Computed values

formula & case & method & remark & result \\
\hline
one Zr atom filling a single Si vacancy in the uppermost plane of the Ni/Si-terminated NiSi (111) facet & lattice parameters b < a < c & rev-vdW-DF2 & this method missed its lab check on pure metals & substitution energy E_sub (Zr on the Si site, elemental solid reference states) -0.17 eV; impurity segregation energy, E(this site) − E(same site type 4.9 Å deep) -0.80 eV \\
Ir in place of one Cu atom 3.7 Å below the Cu(110) surface & - & rev-vdW-DF2 & this method missed its lab check on pure metals & substitution energy E_sub (Ir on the Cu site, elemental solid reference states) 0.23 eV \\
Re on Ti's site in amorphous Ti38B25N37 & mean over sites & RPBE on r2SCAN geometries & not checked against measurements; a learned potential made the glass & substitutional defect formation energy (bulk Re and bulk Ti reservoirs) 2.80 eV \\
single H_Ir defect on a site 0.7 Å under the stepped (211) surface of Ir & H in a side position in the vacancy, including vacancy formation & r2SCAN+rVV10 on rescaled rev-vdW-DF2 geometries & the same calculation in rev-vdW-DF2 missed its lab check on pure metals; metastable, as the impurity lies lower away from the site & ΔE_sub for H replacing Ir, gas-phase ½ H₂ and solid Ir references 0.82 eV; impurity segregation energy, E(this site) − E(same site type 4.6 Å deep) -1.12 eV \\
Si-terminated MnP-type RhSi(011) with one Si atom replaced by Sc at a depth of 2.6 Å & lattice parameters b < a < c & rev-vdW-DF2 & this method missed its lab check on pure metals & substitution energy E_sub (Sc on the Si site, elemental solid reference states) 0.09 eV; impurity segregation energy, E(this site) − E(same site type 4.2 Å deep) -0.84 eV \\
Sc in place of one Al atom in the top plane of the Al-terminated Al3Ta(110) surface & - & RPBE on rescaled rev-vdW-DF2 geometries & the same calculation in rev-vdW-DF2 missed its lab check on pure metals & substitution energy E_sub (Sc on the Al site, elemental solid reference states) 0.36 eV; impurity segregation energy, E(this site) − E(same site type 5.3 Å deep) -0.68 eV \\
iridium substituted for one aluminum atom 5.5 Å beneath the aluminum-terminated (110) surface of gamma TiAl & Miller indices in the 4-atom cell setting & BEEF-vdW on rescaled rev-vdW-DF2 geometries & the same calculation in rev-vdW-DF2 missed its lab check on pure metals & substitution energy E_sub (Ir on the Al site, elemental solid reference states) -0.92 eV \\
substitutional P impurity at a lattice site 2.3 Å beneath the (101̄1) surface of Ru & - & BEEF-vdW on rescaled rev-vdW-DF2 geometries & the same calculation in rev-vdW-DF2 missed its lab check on pure metals & substitutional impurity formation energy (μ_P set by gaseous PH₃ minus 3/2 H₂, μ_Ru by bulk solid Ru) 0.32 eV; impurity segregation energy, E(this site) − E(same site type 4.4 Å deep) 0.01 eV \\
one hydrogen atom incorporated in delta-phase Ni₂Si at the nickel lattice site 4.4 Å below the (100) surface terminated by nickel & lattice parameters b < a < c, off-centre H in the vacancy, with vacancy formation & rev-vdW-DF2 & this method missed its lab check on pure metals; the clean slab may be magnetic & ΔE_sub for H replacing Ni, gas-phase ½ H₂ and ferromagnetic solid Ni references 1.75 eV \\
Mo_Si defect 5.1 Å beneath the Si/Ti-terminated (0001) surface of Ti₅Si₃ & - & BEEF-vdW on rescaled rev-vdW-DF2 geometries & the same calculation in rev-vdW-DF2 missed its lab check on pure metals & substitution energy E_sub (Mo on the Si site, elemental solid reference states) 2.93 eV \\
Hf on Nb's site in amorphous NbN & mean over sites & r2SCAN meta-GGA & not checked against measurements; a learned potential made the glass & substitutional defect formation energy (bulk Hf and bulk Nb reservoirs) -1.09 eV \\
Mg_Ti in C49-TiSi₂(021) (Si termination, site depth 4.5 Å) & cell axes ordered a < c < b & BEEF-vdW on rescaled rev-vdW-DF2 geometries & the same calculation in rev-vdW-DF2 missed its lab check on pure metals; the real surface would probably be partly covered by its own adatoms & substitution energy E_sub (Mg on the Ti site, elemental solid reference states) 2.92 eV \\